## Al4SiO4 (Cmc21)
GGA-PBEsol results
remark: doubtful
hole mass (harmonic mean over directions): 4.092 m_e